First-principles data

- Fe5Co3 (Im-3m): phonons alone in PBEsol, with the spins held in order, at 300 K resistivity due to electron-phonon scattering at 300 K 2.77 μΩ-cm, electron mean free path due to electron-phonon scattering at 300 K 54.2 nm